Calculated properties

MACE-MPA-0 (machine-learned potential) run on VAu4 (C2/m), +2.4% shear strain between [010] and [100] finished: E_strain = 1.648 meV/atom, shear component of the stress tensor = 1.277 GPa
rev-vdW-DF2 run on W₂MoSe₃STe₂ (P1), Cm-type order, 42% pairs of dissimilar atoms finished: V/N = 21.8 Å³ per atom
LDA+U run on H4CuO2Cl2 (Pmna), at 5 GPa (remark: doubtful) finished: average electron effective mass = 1.77 m_0
rev-vdW-DF2 run on Mo₃WO₁₂ (Cm), +3% (001) biaxial strain finished: E_strain = 15.88 meV/atom, mean in-plane stress (negative in compression) = 6.352 GPa
MACE-MPA-0 (machine-learned potential) run on Pb3TaTi2O9 (P-3m1) finished: V/N = 13.0 Å³ per atom
PET-MAD-S 1.6 (machine-learned potential) run on ZnCd4Se2Te3 (Cm) finished: V/N = 31.1 Å³ per atom
WC run on Mg₂Ti₄CN (P-3m1), uniaxial strain ε = -2% along [0001] finished: density of states within about 0.2 eV of the Fermi energy = 0.712 states/eV per atom
SevenNet-0 (machine-learned potential) run on Mg₃VCo₄ (R-3m) finished: lowest q = 0 optical phonon frequency ν_opt (minus sign if imaginary) = 106.7 cm-1